Computed values

| Compound | Symmetry | Case | Functional | Result |
|---|---|---|---|---|
| trigonal Al₃P₂As | P3m1 | - | LDA | lattice constant a 3.888 Å; lattice constant c 9.522 Å; density 2.902 g/cm³; mean distance to the nearest neighbour 2.365 Å; shortest distance from P to its first shell of neighbours 2.353 Å; longest distance from P to its first shell of neighbours 2.370 Å |
| hexagonal MgSc₇ | P6̄m2 | +2.4% biaxial strain parallel to (0001) | LAK | density of states within about 0.2 eV of the Fermi level 1.726 states/eV per atom |